Calculated properties

* Ag<sub>5</sub>BiS<sub>6</sub> (C2/m): r2SCAN volume 20.3 Å³/atom
* CKO<sub>7</sub>PTi (P2<sub>1</sub>): HSE06 calculated least direct gap 4.70 eV, calculated band gap with spin-orbit coupling 4.65 eV